trigonal Cd4Mg2Se3Te3 in P3m1, no. 156, at 1.5 GPa by GGA-PBEsol → cell volume per atom 29.7 A^3/atom
HgZnTe2 in P3m1 by PET-OMAD-S (machine-learned potential) → cell volume per atom 31.2 A^3/atom
tetragonal Cu-Rh-Co-Al compound Cu2RhCoAl4 in P4/mmm, no. 123 by GGA-PBE → cell volume per atom 12.9 A^3/atom
Cu2ScAlO4 in P-3m1 by PW91 → cell volume per atom 11.6 A^3/atom
CdGe2SnTe5 in P3m1 by optB88-vdW → cell volume per atom 30.8 A^3/atom
cubic BiFeSrSnO6 in F-43m, no. 216 by CHGNet 0.3.0 (machine-learned potential) (remark: not the ground state) → cell volume per atom 13.8 A^3/atom
tetragonal ZnSbBiO in P4/nmm, no. 129, at 3 GPa by optB88-vdW → cell volume per atom 20.4 A^3/atom
perovskite NiKF3, -1.2% uniaxial strain along [110] by GGA-PBE → cell volume per atom 13.3 A^3/atom